tetragonal Al12Pt3Co (P4/mmm) ((001) in-plane biaxial strain of -1.5%) was studied in PET-MAD-S 1.6 (machine-learned potential), where its V/N equals 14 A^3/atom.

SnSi5C2 (Pmm2) was studied in PET-OMAD-S (machine-learned potential), where its lowest zone-centre optic mode frequency (negative when imaginary) equals 54.18 1/cm.

monoclinic Ti2S2SeTe (Cm) was studied in r2SCAN+rVV10, where its formation enthalpy equals -1.3 eV atom⁻¹.

tetragonal BiTi7 (I4/mmm) ((110) in-plane biaxial strain of +3%) was studied in r2SCAN, where its V/N equals 19 A^3/atom.